{"formula": "TiPt5Zn2", "sg": "P4/mmm", "xc": "r2SCAN", "formation energy [eV atom⁻¹]": -0.77}
{"formula": "GaAl2BO6", "sg": "Pna21", "xc": "r2SCAN", "formation energy [eV atom⁻¹]": -2.81}
{"formula": "Pd3SnO8", "sg": "P21/c", "xc": "r2SCAN", "formation energy [eV atom⁻¹]": -0.78}
{"formula": "Sn2As5", "sg": "C2/m", "xc": "r2SCAN", "formation energy [eV atom⁻¹]": -0.02}
{"formula": "MgAuSb", "sg": "I-4c2", "xc": "r2SCAN+rVV10", "formation energy [eV atom⁻¹]": -0.34}
{"formula": "La6Mg3W4N16", "sg": "I-43d", "xc": "r2SCAN", "formation energy [eV atom⁻¹]": -1.23}
{"formula": "In3AsTe3", "sg": "Pmm2", "xc": "r2SCAN", "formation energy [eV atom⁻¹]": -0.42}
{"formula": "Cs3Li2ScF8", "sg": "P-3m1", "xc": "r2SCAN", "formation energy [eV atom⁻¹]": -3.40}
{"formula": "MnFeF5", "sg": "C2/c", "xc": "r2SCAN+U", "formation energy [eV atom⁻¹]": -2.76}
{"formula": "KNbO2", "sg": "P-6m2", "xc": "r2SCAN", "formation energy [eV atom⁻¹]": -2.33}
{"formula": "rock salt germanium arsenide", "xc": "r2SCAN", "formation energy [eV atom⁻¹]": 0.15}
{"formula": "Ca2WO5", "sg": "P21", "xc": "r2SCAN+U", "formation energy [eV atom⁻¹]": -2.93}
{"formula": "pyrochlore lanthanum hafnium oxide", "sg": "Fd-3m", "xc": "r2SCAN", "formation energy [eV atom⁻¹]": -3.85}
{"formula": "MgAl2Ti3O10", "sg": "Amm2", "xc": "HSE06", "formation energy [eV atom⁻¹]": -3.14}
{"formula": "MgTiF6", "sg": "R-3", "xc": "r2SCAN", "formation energy [eV atom⁻¹]": -3.77}
{"formula": "BaLa2Se2F4", "sg": "I4/mmm", "xc": "r2SCAN", "formation energy [eV atom⁻¹]": -3.61}